Computed values

We ran r2SCAN+rVV10 on the reaction O-H* + HfCl4 → O-HfCl3* + HCl (first ligand exchange) on hydroxylated monoclinic ZrO2(-111), with 2.3 terminal OH, 2.3 bridging OH and 2.3 H2O per nm² (1.33 nm² cell) (remark: not checked against measurements) and found that its net energy change from isolated reactants to isolated products is -1.97 eV, its reaction energy from isolated reactants to adsorbed products (before desorption) is -2.33 eV and its E$_{des}$ of the gas-phase product is 0.35 eV.
When the reaction HfCl4 → HfCl3* + Cl* at a full inhibitor layer of methanesulfonic acid (bound by MeSO3H → CH3SO3* + ½ H2; 6.1 per nm²) on bare W(110) (1.48 nm² cell) is calculated with optB88-vdW//r2SCAN+rVV10 (remark: not checked against measurements; a product has no bond to the surface, and might desorb; includes a rearrangement of the surface; the inhibitors move aside, over an unknown barrier), the E(adsorbed products) − E(separated reactants) is -1.31 eV.
When dissociation of adsorbed cyclo[C(CH$_{2}$CH)CH(O)CHCHCHCH] into cyclo[C(CHCH)CH(O)CHCHCHCH]* and H* on Ru(10-11) is calculated with r2SCAN+rVV10//rev-vdW-DF2 (remark: not checked against measurements), the reaction energy at infinite separation of the adsorbed species is -0.70 eV.
When the reaction Mo(cht)(CO)3 → Mo(cht)(CO)2* + CO (Mo(cht)(CO)3 = tricarbonyl(cycloheptatriene)molybdenum) at a full inhibitor layer of bis(dimethylamino)dimethylsilane (bound by SiMe2(NMe2)2 + H* → SiC4H12N* + C2H7N; 1.8 per nm²) on non-crystalline Al$_{2}$O$_{3}$ with 7.2 surface OH groups per square nanometer (1.11 nm² surface unit cell) is calculated with r2SCAN+rVV10 (remark: not checked against measurements; one patch of a glass that a learned potential made; the slab has a lower form), the E(separated products) − E(separated reactants) is 1.78 eV.
We ran HSE06-D3(BJ)//r2SCAN+rVV10 with a ωB97M-V cluster correction on the etch step (*O)3Zr(OH) + HF(g) + H2O(g) → (*O)3ZrF + H2O(g) + H2O(g) (HF replacing OH, with H2O as the proton's relay; Zr in place of the reacting Si atom) on α-cristobalite SiO$_{2}$(101) slab terminated by 4.9 single Si–OH groups per nm² of surface (1.63 nm² supercell) (remark: not checked against measurements) and found that its net energy change from isolated reactants to isolated products is -0.53 eV, its reaction energy from separated reactants to adsorbed products is -1.57 eV and its desorption energy E$_{des}$ of both gas-phase products is 1.04 eV.
When the reaction Co(Cp)* + H* → Co* + CpH* on Co/Si-terminated CoSi(100) is calculated with optB88-vdW//rev-vdW-DF2 (remark: this method puts whole depositions too far uphill), the reaction energy at infinite separation of the adsorbed species is 1.47 eV.
We ran RPBE//r2SCAN+rVV10 on the etch step *Ga + *OH + HF(g) + HF(g) → *Ga-F + HF(g) + H2O(g) (HF turning OH into H2O, with a second HF as the proton's relay) on GaN(10-10) surface with one OH on every surface Ga atom and one H on every surface N atom (0.99 nm² supercell) (remark: not checked against measurements) and found that its net energy change from isolated reactants to isolated products is -0.32 eV, its reaction energy from separated reactants to adsorbed products is -0.47 eV and its desorption energy E$_{des}$ of both gas-phase products is 0.15 eV.
We ran optB88-vdW//r2SCAN+rVV10 on the reaction Mo(PhEt)2 → C16H19Mo* + H* (by C-H scission; Mo(PhEt)2 = bis(ethylbenzene)molybdenum) at a full inhibitor layer of acetic acid (bound by AcOH → C2H3O* + O* + ½ H2; 3.9 per nm²), less one molecule per cell, on bare (110) face of molybdenum (1.54 nm² surface unit cell) (remark: not checked against measurements; the inhibitors move aside, over an unknown barrier) and found that its E(adsorbed products) − E(separated reactants) is -1.92 eV.
When the reaction [C4H10O3Si]H* + HfCp(NMe2)3 → [C4H10O3Si]Hf(C5H5)(NMe2)2* + HNMe2 (HfCp(NMe2)3 = (cyclopentadienyl)tris(dimethylamido)hafnium) at a full inhibitor layer of butyltrihydroxysilane (bound by Si(nBu)(OH)3 + OH* → SiC4H11O3* + H2O; 4.2 per nm²), less one molecule per cell, on non-crystalline HfO$_{2}$ with 6.7 surface OH groups per square nanometer (1.19 nm² surface unit cell) is calculated with r2SCAN+rVV10 (remark: not checked against measurements; one patch of a glass that a learned potential made; the reference layer relaxed to a lower form), the E(adsorbed products) − E(separated reactants) is -1.25 eV.
When the reaction N-H* + TiI4 → N-TiI3* + HI on amorphous Si$_{3}$N$_{4}$ film surface with NH$_{2}$ and NH site densities of 4.3 and 4.3 nm⁻², respectively (1.16 nm² surface unit cell) is calculated with r2SCAN+rVV10 (remark: not checked against measurements; its edge-sharing tetrahedra may be unusually reactive; one patch of a glass that a learned potential made; other bonds change too; the slab has a lower form), the E(separated products) − E(separated reactants) is -0.54 eV.
When the reaction SiHCH3* → SiCH3* + H* on Si-terminated tetragonal WSi2(112) is calculated with RPBE//rev-vdW-DF2 (remark: not checked against measurements), the reaction energy at infinite separation of the adsorbed species is -0.31 eV.
When the reaction MoO2Cl* + H2 → (MoO2Cl·H2)* (with its H-H bond parted) on amorphous MoO3 with 4.1 OH per nm² (a model of molybdenum's native oxide), carrying the product of O-H* + MoO2Cl2 → O-MoO2Cl* + HCl (1.46 nm² cell) is calculated with rev-vdW-DF2//r2SCAN+rVV10 (remark: not checked against measurements; one patch of a glass that a learned potential made; the path was followed in a higher electronic state; the precursor's own reaction is doubtful), the E(adsorbed products) − E(separated reactants) is -0.56 eV.
When SiHCH3* decomposition to SiCH3* + H* on the Si termination of C49-TiSi2(021) in the a < c < b cell setting is calculated with optB88-vdW//rev-vdW-DF2 (remark: not checked against measurements), the reaction energy at infinite separation of the adsorbed species is -0.38 eV.
When the reaction Hacac → C5H8O2* (in which the surface's Si-Si bond parts; Hacac = acetylacetone (enol)) on H-capped silicon (100)-(2×1) surface, one H on each atom of the dimers (1.18 nm² surface unit cell) is calculated with rev-vdW-DF2//r2SCAN+rVV10 (remark: not checked against measurements), the E(adsorbed products) − E(separated reactants) is -0.59 eV.
When the surface reaction H$_{2}$O$_{2}$_ads → OOH_ads + H_ads on single-crystal Cu(111) is calculated with rev-vdW-DF2 (remark: not checked against measurements), the reaction energy at infinite separation of the adsorbed species is -0.10 eV.
When the reaction Ti(CH3CH(CH2)CH3)(N(CH3)2)2Cl* → Ti(CH3C(CH2)CH3)(N(CH3)2)2Cl* + H* on Al-terminated Al3Ti(110) is calculated with rev-vdW-DF2 (remark: this method puts whole depositions too far uphill), the reaction energy at infinite separation of the adsorbed species is 0.32 eV.